Calculated properties

* rutile TiO2, substitutional rhenium on the titanium site (Re_Ti), charge 0, spin 3/2, about D2h symmetry, nucleus: Ti with 6 O at 1.92 to 2.00 Å, 2.99 Å from the atom with the most spin, mean of 2 alike: HSE (remark: hardly checked against measurements for such a metal; the orbital term is left out, and may be large) ⁴⁷Ti anisotropic hyperfine coupling b (A∥ = a + 2b) 0.09 MHz
* SnO2 with an amorphous structure, reaction Sn-O + H2 → Sn-H + H-O of one molecule with one Sn-O bond, at one typical bond: rev-vdW-DF2 on r2SCAN+rVV10 geometries (remark: barely checked against measurements; a learned potential made the glass; probably about 0.2 eV too low, to judge by coupled cluster on molecules; the search is unsure in glasses with a metal; reducing the cations instead may be far more favourable; many such bonds gave no path; the attacked bond doesn't fully break) transition state energy E_TS (referenced to the free gas and pristine glass) 2.08 eV
* a shorted capacitor of polar (Pca21) Hf0.5Zr0.5O2 (001) between RuAl(110) electrodes, 8 cation planes thick, ordered alloy, CsCl-type RuAl strained to fit the film, abrupt single-domain model, polarization counted from cubic fluorite, with 1 O added for each outermost cation at its top interface, polarized toward the top interface, planes counted from the interface that the polarization points away from: r2SCAN+rVV10 (remark: not checked against measurements) mean Bader charge per cation in cation plane 1 2.49 e, mean Bader charge per cation in cation plane 2 2.67 e, mean Bader charge per cation in cation plane 3 2.67 e, mean Bader charge per cation in cation plane 4 2.67 e, mean Bader charge per cation in cation plane 5 2.67 e, mean Bader charge per cation in cation plane 6 2.67 e
* the reaction Al(CH3CH(CH2)CH3)(Cp)* → Al(Cp)* + CH3CH(CH2)CH3* on Al-terminated γ-TiAl(110): r2SCAN+rVV10//rev-vdW-DF2 (remark: the same calculation in rev-vdW-DF2 missed its lab check; no saddle, as the path falls straight to the products; the slab's lower magnetic state isn't used) energy of the highest point on the proposed path relative to the adsorbed reactant 0.13 eV
* In-Ga-Zn oxide (amorphous, 2:1:1 metal atomic ratio), In atom (bonded to 6 O at 2.12 to 2.34 Å), defect-free, quenched sample 8: LAK on r2SCAN geometries (remark: such values missed their lab check, which had only other elements; a learned potential made the glass) C_Q(¹¹⁵In) 200 MHz
* the reaction N2H4* → 2 NH2* on Rh(211) precovered with 1.7 (MeCp) per nm², 1.78 nm² cell: r2SCAN+rVV10//rev-vdW-DF2 (remark: the same calculation in rev-vdW-DF2 missed its lab check on clean surfaces' barriers; the layer has a lower arrangement that the search missed; the slab's lower magnetic state isn't used) forward activation barrier from the adsorbed reactant 0.48 eV, reverse reaction barrier with respect to separately adsorbed products 2.87 eV
* hydroxyl-covered wurtzite-type ZnO(0001) bearing 5.6 bridge-bonded OH groups per square nanometer, reacted HCl (split into Cl (on Zn) and H (on O)), coverage 0.92 per nm²: r2SCAN on r2SCAN+rVV10 geometries (remark: the slab has an unscreened polarization field; other products may be lower) vacuum-level shift upon adsorption (vs. the adsorbate-free surface) 0.77 eV
* SiHOCH3* dissociation to CH3O* and SiH* on the Si termination of ZrSi2(021) (c < a < b setting): harmonic transition-state theory on r2SCAN+rVV10//rev-vdW-DF2 (remark: the same calculation in rev-vdW-DF2 missed its lab check on barriers) 200 °C forward rate constant, log10(k/s⁻¹) 7.3, 300 °C forward rate constant, log10(k/s⁻¹) 8.4, 400 °C forward rate constant, log10(k/s⁻¹) 9.1, 300 °C reverse rate constant per site at unit coverages, log10(k/s⁻¹) -0.5
* α-cristobalite SiO2(101) with 4.9 single silanols per nm², C atom (in C9H21O3Ti; bonded to 3 H and C; one of 6 alike) of the adsorbed product of the step O-SiMe3* + Ti(OiPr)4 → O-Ti(OiPr)3* + SiMe3(OiPr) (earlier: SiMe3(NMe2) binds at O-H and loses NMe2 as HNMe2), coverage 0.61 per nm²: PBEsol ΔSCF on r2SCAN+rVV10 geometries (remark: not checked against measurements; the product may have lower forms) core-level C 1s binding-energy shift (relative to C bonded to 3 H and C in gaseous Ti(OiPr)4) 0.05 eV
* short-circuited CoSi2(001)/Hf0.5Zr0.5O2(001)/CoSi2(001) capacitor with a ferroelectric Pca2_1 film and Si-terminated electrodes, 8 cation planes thick, ordered alloy, fluorite-type CoSi2 strained to fit the film, abrupt single-domain model, polarization counted from cubic fluorite, with 1/2 N added for each outermost cation at its top interface, polarized away from the top interface, at the interface that the polarization points away from: r2SCAN+rVV10 (remark: not checked against measurements; the electrode is strained by up to 5.1%) Hf(film)–Si(electrode) contacts per unit interface area 3.8 per nm², minimum distance between Hf in the film and Si in the electrode 3.14 angstrom, average Hf(film)–Si(electrode) bond length 3.14 angstrom, Zr(film)–Si(electrode) contacts per unit interface area 3.8 per nm², minimum distance between Zr in the film and Si in the electrode 3.27 angstrom, average Zr(film)–Si(electrode) bond length 3.27 angstrom
* Si-N bond scission by aqueous H3PO4 in Si(OH)3-NHSiH3 (a model cluster for Si3N4), no further explicit waters, etchant at 1 mol/L, associative path: r2SCAN-D4/SMD//B3LYP-D4 (remark: this method missed its lab check; ωB97M-V's Si-N barriers are far below those from measured etch rates) overall free-energy barrier ΔG‡ (25 °C, largest climb from the reactants or any earlier minimum) 24.5 kJ mol⁻¹, log₁₀(k_TST/s⁻¹) per bond (25 °C, [etchant] = 1 M) 8.5
* interstitial H atom near the interface of a HfO2 layer on Ge(001), 2.3 Å into the Ge from interface 2, the lower (001) face of Ge against HfO2, bonded to 2 Ge at charge +1, bonded to 1 Ge at charge -1, Fermi level at the VBM of Ge, against H2 molecules: HSE (remark: one site in one model; its depth differs with its charge; not checked against measurements) E_form(q = -1) 0.62 eV
* Si3H8 adsorbed on Si-terminated PtSi(011) (axes b < a < c) precovered with 3.8 CH3 per nm², 1.58 nm² cell: RPBE//rev-vdW-DF2 (remark: the same calculation in rev-vdW-DF2 missed its lab check on clean surfaces) surface binding energy of the adsorbate, E_b (negative if bound) 0.33 eV, ΔE_ads relative to the clean surface (positive = weaker adsorption) 0.03 eV
* amorphous gallium-zinc oxide (1:5 Ga:Zn), O atom (bonded to 4 Zn; 3.85 Å from the defect) at interstitial H (charge -1; as H on metal; nearest metals Zn at 1.6 Å, Zn at 1.7 Å, Zn at 2.7 Å, Zn at 2.9 Å and Zn at 3.0 Å): r²SCAN (remark: such values missed their lab check; a learned potential made the glass; usually not the lowest form at this charge; includes a lasting rearrangement of the glass) ¹⁷O NMR quadrupolar coupling parameter C_Q -2.82 MHz, EFG asymmetry parameter η 0.65
* rocksalt MgO, nitrogen–gallium defect pair (N_O–Ga_Mg), in its lowest form at each charge: DD-r2SCAN (remark: not checked against measurements) charge-state +1 relaxation volume, Fermi level pinned to the valence band edge 2.1 Å3, defect relaxation volume in charge state +1 at E_F = E_CBM 12.4 Å3
* interstitial oxygen in amorphous indium gallium zinc oxide (In:Ga:Zn = 4:1:1), mean over sites, Fermi level at the conduction band minimum, against ½O2: r²SCAN (remark: a learned potential made the glass; not checked against measurements, and a related check on crystals missed) E_form, charge state -2 -0.61 eV
* thermal ALD of IrAl on Al/Ir-terminated IrAl(110) using Ir(CH2CHCH2)(CO)3 and then AlH(CH3)2, doses: 10 Pa for 2 s then 100 Pa for 10 s, with 5 s purges: a mean-field microkinetic model on r2SCAN+rVV10//rev-vdW-DF2 (worse than guessing on published processes) (remark: this model missed its lab check; growth from the precursor alone may be false; the model has no sink for the precursor's carbon, so any that stays limits growth; no growth of IrAl, with solid C favoured; that may be false, as this functional puts deposition too far uphill) net Al GPC at 300 °C 0.012 atoms/nm², net Ir GPC at 300 °C 0.13 atoms/nm²
* In-Ga-Zn oxide (amorphous, 1:4:1 metal atomic ratio), Ga atom (bonded to 6 O; 3.67 Å from the defect) at interstitial H (charge -1; as a hydroxyl; nearest metals Ga at 2.4 Å, In at 2.7 Å, Ga at 3.0 Å, Ga at 3.3 Å and Ga at 3.4 Å): LAK on r2SCAN geometries (remark: such values missed their lab check; a learned potential made the glass; metals trap two of the electrons, and in HSE06 such forms are almost never as stable as charge +1; includes a lasting rearrangement of the glass) nuclear quadrupole coupling constant C_Q of ⁷¹Ga 17.9 MHz
* cubic GaAs, sulfur–gallium defect pair (S_As–Ga_As), charge +1, spin 1, about Cs symmetry, nucleus: Ga with 4 Ga at 2.39 to 2.52 Å, part of the defect and with the most spin: HSE (remark: the ground state is unsure; the isotropic part lacks core polarization) isotropic hf interaction constant a of ⁶⁹Ga -89.3 MHz, Ga-69 dipolar hyperfine constant A_dip (A∥ = A_iso + 2A_dip) -40.3 MHz
* AlAs (F-43m) with Sn on 6.25% of the Al sites (1.4×10²¹ cm⁻³), periodic array of neutral dopants, at the undoped r2SCAN lattice: r²SCAN (remark: not checked against measurements) change in Fermi level penetration into the conduction band caused by the spin–orbit interaction (undoped host, rigid-band model, matched electron concentration) 0.000 eV
* In-Ga-Zn oxide (amorphous, 2:3:1 metal atomic ratio), O atom (neighbours Ga at 1.86 Å (which has 5 O), Ga at 1.91 Å (5 O), Zn at 2.03 Å (4 O); 2.8 Å from the defect) at an O vacancy holding one H (charge +1; as H on metal; the missing O was bonded to 1 In, 1 Ga and 1 Zn; nearest metals In at 1.7 Å, Zn at 2.1 Å, Ga at 2.4 Å, In at 3.2 Å and In at 3.4 Å): HSE06 ΔSCF on r2SCAN geometries (remark: not checked against measurements; a learned potential made the glass; includes a lasting rearrangement of the glass; without the cell's charged background, about 0.2 eV higher per unit of positive charge) O 1s core-level shift (CLS) from the mean O binding energy in the pristine film -0.11 eV
* beta-Si3N4 (P6_3/m), substitutional mercury on the silicon site (Hg_Si), charge +1, spin 3/2, about C1 symmetry, nucleus: N with 2 Si at 1.71 to 1.73 Å and 1 Hg at 2.06 Å, 3.45 Å from the atom with the most spin: DD-PBE0 on HSE06 geometries (remark: the ground state is unsure) isotropic ¹⁴N hfcc 7.72 MHz, nitrogen-14 anisotropic hyperfine parameter (A∥ − a)/2 10.1 MHz, C_Q(¹⁴N) 3.63 MHz, Voronoi atomic spin population ρ 0.664 electrons
* ferroelectric orthorhombic (Pca2_1) Hf0.5Zr0.5O2(111) sandwiched between short-circuited Ir(111) electrodes, 6 cation planes thick, ordered alloy, fcc Ir strained to fit the film, abrupt single-domain model, polarization counted from cubic fluorite, polarized from bottom to top, with one O vacancy in the outermost layer at the top interface, one per 45 Å², neutral cell, planes counted from the interface that the polarization points away from: r2SCAN+rVV10 (remark: not checked against measurements) local cation–anion polar displacement normal to the interface at cation plane 1 0.13 angstrom, local cation–anion polar displacement normal to the interface at cation plane 2 0.18 angstrom, local cation–anion polar displacement normal to the interface at cation plane 3 0.18 angstrom, local cation–anion polar displacement normal to the interface at cation plane 4 0.17 angstrom, local cation–anion polar displacement normal to the interface at cation plane 5 0.18 angstrom, local cation–anion polar displacement normal to the interface at cation plane 6 0.27 angstrom
* Zn2SiO4 with an amorphous structure, reaction Zn-O + HCl → Zn-Cl + H-O of one molecule with one Zn-O bond, at one 2 Å bond picked as typical, with the attacked Zn bonded to 5 O, and the leaving O to 4 Zn at angles of 87°, 119° and 126° to the bond, before the molecule comes: r2SCAN+rVV10 (remark: a learned potential made the glass) net Bader charge of the zinc atom under attack 1.34 e, Bader charge on the leaving O atom -1.26 e
* Si–Ge bond cleavage in SiH2(OH)-GeH3 (a cluster model of SiGe) by F⁻ in aqueous solution, 3 further explicit waters, etchant at 1 mol/L, associative path: r2SCAN-D4/SMD//B3LYP-D4 (remark: this method missed its lab check; the change with temperature is unreliable; rough, as its top isn't a saddle; ωB97M-V's barriers for Ge and SiGe are far above those from measured etch rates) log₁₀(k_TST/s⁻¹) per bond (80 °C, [etchant] = 1 M) 6.8
* elementary step (CH3)3CNH2* → CH3C(CH2)(CH3)NH2* + H* on (CH3)3CN-covered Mo(110) with 2.9 preadsorbed (CH3)3CN per nm², 1.75 nm² cell: harmonic transition-state theory on rev-vdW-DF2 (remark: this method missed its lab check on clean surfaces' barriers; may be too fast, as any rise to the separated fragments isn't counted) 200 °C forward rate constant, log10(k/s⁻¹) 5.6, 300 °C forward rate constant, log10(k/s⁻¹) 6.8, 400 °C forward rate constant, log10(k/s⁻¹) 7.6, log10(reaction probability per collision from the gas) at 300 °C, site blocking by the layer ignored -8.1
* In-Ga-Zn oxide (amorphous, 3:2:1 metal atomic ratio), In atom (bonded to 6 O; 3.73 Å from the defect) at an O vacancy (charge +2; the missing O was bonded to 1 In and 2 Ga; nearest metals In at 2.2 Å, Ga at 2.4 Å, Ga at 3.2 Å, In at 3.7 Å and Ga at 3.8 Å): HSE06 on r2SCAN geometries (remark: such values missed their lab check, which had only other elements; a learned potential made the glass) C_Q(¹¹⁵In) 214 MHz
* reaction Ru(cymene)(tmm)* → Ru(cymene)* + tmm* on Ru(0001) precovered with 7.5 CO per nm², 1.59 nm² cell, cymene: p-cymene, tmm: trimethylenemethane: optB88-vdW//rev-vdW-DF2 (remark: the same calculation in rev-vdW-DF2 missed its lab check on clean surfaces' barriers; the path may rise further; only an estimate, as no saddle converged) forward activation barrier from the adsorbed reactant 1.19 eV
* amorphous indium-gallium oxide (1:2 In:Ga), O atom (neighbours Ga at 1.88 Å (which has 5 O), Ga at 2.02 Å (6 O), In at 2.17 Å (6 O), In at 2.33 Å (6 O); 2.68 Å from the defect) at an O vacancy (charge +2; the missing O was bonded to 1 In and 2 Ga; nearest metals Ga at 2.1 Å, In at 2.1 Å, Ga at 2.2 Å, Ga at 2.6 Å and Ga at 3.4 Å): LAK with a full core hole on r2SCAN geometries (remark: such values missed their lab check; a learned potential made the glass; includes a lasting rearrangement of the glass) O K-edge absorption onset shift relative to the same atom without the defect -0.01 eV, O K-edge NEXAFS centroid shift referenced to the same atom without the defect -0.34 eV
* MoP (molybdenum phosphide) (P-6m2), Be_i diffusion: PBEsol on r2SCAN geometries (remark: not checked against measurements) diffusion barrier along [001] 1.95 eV, upper bound on the 3D migration barrier 3.35 eV, highest saddle-point energy along the Be diffusion path relative to bulk Be 3.23 eV
* aqueous [Rh(C6H5N3)(OH)(H2O)4]²⁺, octahedral, singlet, ligand bound by 1 ring N, protonated at ring N; ligand, in any protonation state: benzotriazole: ωB97M-V/SMD//B3LYP-D4 with no outer waters intrinsic atomic orbital (IAO) charge of the Rh atom 1.35 e, intrinsic atomic orbital charge on the benzotriazole ligand 0.34 e, IAO fragment charge of the hydroxido ligand -0.52 e, mean IAO partial charge on the H₂O ligands 0.21 e, intrinsic atomic orbital (IAO) charge of the most positive hydrogen 0.450 e
* subsurface interstitial F under the Si-terminated Mo3Si(110) surface, the most weakly bound atom of an adsorbed layer of 10.3 F atoms/nm² (7 per cell), with the others left on the surface, most stable site up to 2.15 Å deep: rev-vdW-DF2 magnitude of the largest host-atom displacement from all F in the simulation cell 0.47 angstrom, total host strain energy E_strain from all F atoms in the cell 3.46 eV